Calculated properties

formula	space group	functional	result
Al3Nd2Ge4	Cmce	r²SCAN	product of resistivity and electron mean free path along the least favourable axis 56.6 ×10⁻¹⁶ Ω m²
AgPd2Sc2	P4/mbm	r²SCAN	product of resistivity and electron mean free path along the least favourable axis 14.1 ×10⁻¹⁶ Ω m²
Ti2CBi	R-3m	r²SCAN	product of resistivity and electron mean free path along the least favourable axis 24.4 ×10⁻¹⁶ Ω m²; transport spin polarization -4 %
CaCo2P2	I4/mmm	r²SCAN	product of resistivity and electron mean free path along the least favourable axis 14.2 ×10⁻¹⁶ Ω m²; transport spin polarization 28 %
Sn5Ga2Y4	P2/m	r²SCAN	product of resistivity and electron mean free path along the least favourable axis 44.2 ×10⁻¹⁶ Ω m²
PaCr2Tl3S6	C2/m	r²SCAN	product of resistivity and electron mean free path along the least favourable axis 620 ×10⁻¹⁶ Ω m²
FeZrSc3	Pnma	r²SCAN	product of resistivity and electron mean free path along the least favourable axis 63.1 ×10⁻¹⁶ Ω m²
In5AuLa6	Immm	r²SCAN	product of resistivity and electron mean free path along the least favourable axis 31.7 ×10⁻¹⁶ Ω m²; transport spin polarization -15 %
Y3Rh2Sn3	P-62m	r²SCAN	product of resistivity and electron mean free path along the least favourable axis 23.8 ×10⁻¹⁶ Ω m²
LaNb6Sn5	R-3m	r²SCAN	product of resistivity and electron mean free path along the least favourable axis 110 ×10⁻¹⁶ Ω m²
Ir5La2Ge3	Ibam	r²SCAN	product of resistivity and electron mean free path along the least favourable axis 39.6 ×10⁻¹⁶ Ω m²
Ti2MoCo	P4/mmm	r²SCAN	product of resistivity and electron mean free path along the least favourable axis 29.3 ×10⁻¹⁶ Ω m²